{"compound": "amorphous TiO2 with 4.1 OH per nm²", "system": "reaction C5H7O2* + H* → Hacac at a full inhibitor layer of acetylacetone (enol) (bound by Hacac + OH* → C5H7O2* + H2O; 2.0 per nm²), 1.46 nm² cell", "method": "transition-state theory on r2SCAN+rVV10", "remark": "this method missed its lab check on layers' densities and losses; one patch of a glass that a learned potential made", "−kB d ln k_des/d(1/T) of the gaseous product at 250 °C [eV]": 1.44, "log10(ν_des / s⁻¹) of the gaseous product at 250 °C": 18.1, "log10 k_des (k_des in s⁻¹) for the gaseous product at 250 °C": 4.2}
{"compound": "amorphous HfO2 surface bearing 6.7 OH groups per nm²", "system": "reaction [C2H3O2]* + Ru(tmm)(CO)3 → [C2H3O2]Ru(tmm)(CO)2* + CO (Ru(tmm)(CO)3 = tricarbonyl(trimethylenemethane)ruthenium) at a full inhibitor layer of acetic acid (bound by AcOH + OH* → C2H3O2* + H2O; 6.7 per nm²), less one molecule per cell,, 1.19 nm² cell, gas at 10 Pa", "method": "transition-state theory on rev-vdW-DF2//r2SCAN+rVV10", "remark": "not checked against measurements; one patch of a glass that a learned potential made; with estimated vibrations", "−kB d ln k_des/d(1/T) of the gaseous product at 250 °C [eV]": 0.14, "log10 k_des (k_des in s⁻¹) for the gaseous product at 250 °C": 12.6}